Within DFT-r2SCAN, Mg2MnRuN4 (C2/m) is found to have an E_f of -0.57 eV per atom.